DFT results

PBE predicts that the (100) facet of orthorhombic TiNiSi (9.2 Å film) has an E_vac − E_F of 4.70 eV.